| Formula | Symmetry | Case | Theory | Density of states within about 0.4 eV of the Fermi level [states/eV per atom] |
|---|---|---|---|---|
| cubic LaYRuPd | F-43m | - | HSE06 | 0.435 |
| tetragonal Ca2ScPt7P3 | I-4m2 | neutral platinum vacancy (site 3 of 4), 26-atom cell | BEEF-vdW | 0.350 |